{"compound": "Co₂NiPtB₂", "space_group": "Fmm2, no. 42", "method": "GGA-PBE", "remark": "doubtful: it includes the strain energy of another functional's geometry", "formation energy referenced to the Fmmm phases of CoNiB and CoPtB [meV per atom]": -26.07}